Simulation summary

| Formula | Space group | System | observed | Functional | Remark | Result |
|---|---|---|---|---|---|---|
| Si-for-Mo substitution in a freestanding 2H-phase MoTe2 monolayer | - | - | - | r2SCAN+rVV10+SOC | such values missed their lab check | transition level above valence band (0/-1) 0.59 eV; transition level below conduction band (0/-1) 0.45 eV; transition level relative to the vacuum level (0/-1) -4.36 eV; transition level above valence band (-1/-2) 1.26 eV; transition level below conduction band (-1/-2) -0.22 eV; transition level relative to the vacuum level (-1/-2) -3.68 eV |
| bixbyite In2O3 | Ia-3 | interstitial chlorine atom (Cl_{i}) | - | G0W0 from r2SCAN + r2SCAN relaxation energies | a lower state may be missing; a charge may not be stable; the host's gap may be too narrow; not converged with the cell's size; not checked against measurements | transition level above valence band (0/-1) 1.62 eV |
| monoclinic ZrO2 | - | germanium substitutional on zirconium (Ge_{Zr}), most favourable atomic arrangement for each defect charge | - | DFT-r2SCAN | not checked against measurements | transition level above valence band (+1/0) 0.05 eV; pressure coefficient of the transition level's height above the valence band (+1/0) 12 meV/GPa; pressure coefficient of the transition level's depth below the conduction band (+1/0) -11 meV/GPa |
| wurtzite AlN | P63mc | interstitial Ti | - | DD-RSH-CAM | a lower state may be missing; less sure for a partly filled d or f shell; this method missed its lab check | transition level above valence band (+1/0) 5.63 eV; transition level below conduction band (+1/0) 0.76 eV |
| α-Si3N4 | - | interstitial carbon atom (C_{i}) | - | DFT-HSE06 | a lower state may be missing; the host's gap may be too narrow; this method missed its lab check | transition level above valence band (+2/+1) 1.66 eV; transition level below conduction band (+2/+1) 4.47 eV; transition level above valence band (+1/0) 2.09 eV; transition level below conduction band (+1/0) 4.04 eV |
| wurtzite ZnO | P63mc | N on O's site, net spin 1 μB at charge 0 and 0 μB at charge -1 | ZnO (P63mc): defect level above the valence band = 1.46 eV (for N, deep acceptor, (0/-1) transition, N on O site, photoluminescence), defect level above the valence band = 180 meV (for N, acceptor, photoluminescence) | DFT-HSE06 | this level is far from its measurements | transition level above valence band (0/-1) 1.40 eV; transition level below conduction band (0/-1) 1.14 eV |
| diamond cubic Si | Fd-3m | boron-vacancy complex (B_{Si}–V_{Si}), net spin moment: 1 μB for charge 0, 2 μB for charge -1 | - | HISS | the spin is unsure; this method missed its lab check | transition level above valence band (0/-1) 0.91 eV; transition level below conduction band (0/-1) 0.51 eV |
| freestanding SnO monolayer with two adjacent O vacancies in the same O plane | - | - | - | dielectric-dependent range-separated hybrid r2SCAN | such values missed their lab check | transition level above valence band (-1/-2) 4.18 eV; transition level below conduction band (-1/-2) 1.44 eV; transition level relative to the vacuum level (-1/-2) -2.88 eV |
| B-Ta2O5 | - | potassium substitutional on tantalum (K_{Ta}) | - | DFT-HSE06 | the host's gap is unsure | transition level above valence band (+1/-1) 1.69 eV; transition level below conduction band (+1/-1) 3.07 eV |
| diamond-cubic Ge | Fd-3m | substitutional cobalt atom (Co_{Ge}), most favourable atomic arrangement for each defect charge | Ge (Fd-3m): defect level above the valence band = 0.25 eV (for Co, 300 K, acceptor) | DFT-HSE06 | - | transition level above valence band (0/-1) 0.10 eV; pressure coefficient of the transition level's height above the valence band (0/-1) 6 meV/GPa; pressure coefficient of the transition level's depth below the conduction band (0/-1) 45 meV/GPa |
| monoclinic HfO2 | P21/c | Pb on Hf's site, net spin 1 μB at charge -1 and 0 μB at charge -2 | - | HISS | one charge is never the lowest (negative U); this method missed its lab check | transition level above valence band (-1/-2) 3.68 eV; transition level below conduction band (-1/-2) 2.89 eV |
| N on O's site in amorphous In-Ga-Zn oxide (In:Ga:Zn = 1:3:2) | - | at an O site originally bonded to Ga at 1.87 Å, Ga at 1.87 Å, Ga at 1.88 Å | - | DFT-r2SCAN | a learned potential made the glass; not checked against measurements, and a related check on crystals missed; one site in one model | transition level above valence band (+1/-1) 0.55 eV |
| O-site N dopant in low-density a-InGaZnO4 (5.53 g/cc) | - | O site with Zn–O bonds of 2.07 and 2.17 Å and In–O bonds of 2.09 and 2.15 Å before substitution | - | DFT-r2SCAN | a learned potential made the glass; not checked against measurements, and a related check on crystals missed; one site in one model | transition level above valence band (+1/-1) 0.60 eV |
| WO3 | P21/c | interstitial Ti | - | r2SCAN with HSE06 band edges + a hydrogenic model with r2SCAN's band mass | a lower state may be missing; less sure for a partly filled d or f shell; the host's gap is unsure | transition level above valence band (+4/+3) 2.90 eV; transition level below conduction band (+4/+3) 0.20 eV; transition level above valence band (+3/+2) 3.00 eV; transition level below conduction band (+3/+2) 0.11 eV; transition level above valence band (+2/+1) 3.05 eV; transition level below conduction band (+2/+1) 0.05 eV |
| hexagonal CdSe | - | interstitial tungsten atom (W_{i}) | - | r2SCAN+rVV10 with HSE06 band edges | a lower state may be missing; spin-orbit coupling matters here, and is left out; less sure for a partly filled d or f shell; an unsure finite-size correction | transition level above valence band (+3/+2) 1.18 eV; transition level below conduction band (+3/+2) 0.40 eV |
| Ti_Hf point defect in suspended monolayer 1T-HfS2 | - | - | - | r2SCAN+rVV10+SOC | such values missed their lab check | transition level above valence band (-1/-2) 2.08 eV; transition level below conduction band (-1/-2) -0.52 eV; transition level relative to the vacuum level (-1/-2) -4.56 eV |